Calculated properties

Cs₄TeHI (space group I4mm); WC; calculated smallest direct gap 2.234 eV
UB₂O₆ (space group C2), 2D form, 2 monolayers; r²SCAN+D4; calculated smallest direct gap 2.847 eV
ZnSe (space group P42/mnm), (110) surface, 12.1 Å film; HSE06 (remark: doubtful: the cell's symmetry or starting geometry may have kept it from a lower structure); calculated smallest direct gap 0.683 eV [experiment: bulk ZnSe (F-43m): band gap 2.67 eV (300 K, direct)]
Hg₂SeTe(110) surface (space group Pmn2₁), t_film = 12.0 Å; PBEsol; calculated smallest direct gap 0.692 eV
UBi₂O₆(11-20) surface (space group P-3m1), t_film = 5.8 Å; PBEsol; calculated smallest direct gap 1.571 eV
CaP4 (space group P21/c), (010) surface, 10.3 Å film; HISS; calculated smallest direct gap 1.767 eV
ZnO2 (space group Pa-3), (001) surface, 4.9 Å film; HSE06; calculated smallest direct gap 4.157 eV
H₂HgNCl (space group Pmma); LDA; calculated smallest direct gap 2.593 eV